Calculated properties

1. Nb1 O4 Sb1 (#14): r2SCAN+D3(BJ)-ATM (remark: doubtful: it includes the strain energy of another functional's geometry) formation enthalpy -2.27 eV per atom
2. SrAlSi2 (P-3m1): DFT (LDA) (remark: doubtful: it includes the strain energy of another functional's geometry) formation enthalpy -0.35 eV per atom